[r2SCAN meta-GGA] Ti on the Al site at the Σ11 (113)[1-10] symmetric tilt grain boundary in L1_2 Al3Sc, substituting on the most compressed Al site, one solute atom per 1.11 nm² (remark: not checked against measurements): segregation energy from a substitutional site in bulk Al3Sc (negative if bound) = 0.11 eV